First-principles data

1. vanadium oxide (V2O5) in C2/m: r²SCAN+U+rVV10 incompressibility 77 GPa [experiment: V2O5 (Pmmn): bulk modulus 50 GPa]
2. MgSc2B4N in R-3m: r2SCAN mean atomic volume 10.2 Å³ per atom